Computed values

[hybrid DFT (HSE06)] MgAg₂TeSe₄ (space group P2/m) (remark: doubtful: it includes the strain energy of another functional's geometry): energy relative to the Imma ordering with 46% unlike pairs = -0.711 meV/atom